[r²SCAN+U] VOF2 (vanadyl difluoride) (P1): hole band mass in a direction inclined at 10° to [100] = 2.6 m_0, effective mass of holes at 10° to the ac-plane normal = 9.6 m_0
[r²SCAN+U] FeZnBiO5 (P21/c): b-axis hole effective mass = 2.6 m_0, m_h* at 2° from [10−1] = 6.7 m_0, m_h* at 27° from [101] = 10 m_0
[r2SCAN meta-GGA] CuLa2S4 (P21/c): hole effective mass at 7 degrees from the direction perpendicular to the ab plane = 0.96 m_0, b-axis hole effective mass = 1.2 m_0, hole band mass in a direction inclined at 7° to [100] = 7.6 m_0
[r2SCAN meta-GGA] TlCr(SeO4)2 (P-3): m* of holes parallel to the (001) plane = 15 m_0
[r2SCAN meta-GGA] Ta4TiBa3O15 (Pc): effective mass of holes in the a direction = 1.1 m_0, hole effective mass along [001] = 36 m_0
[r2SCAN meta-GGA] AgRuCsH6 (Cm): effective mass of holes in the a direction = 1.5 m_0, b-axis hole effective mass = 1.6 m_0
[r2SCAN meta-GGA] VCu2LiSe4 (P-42m): m* of holes parallel to the (001) plane = 0.48 m_0
[r²SCAN+rVV10] SnBiLiTe3 (P3m1): m* of holes parallel to the (001) plane = 0.32 m_0, hole effective mass along [001] = 0.41 m_0